Formula, Space group, Method, Result
MgScS2, "R-3m, No. 166", SCAN, average DOS within approximately ±0.2 eV of the Fermi level 0.421 states/eV per atom; mean magnitude of the group velocity on the Fermi surface 4.639 10⁵ m/s
Cd5STe4, "Imm2, No. 44", Hartree-Fock, calculated bandgap 7.14 eV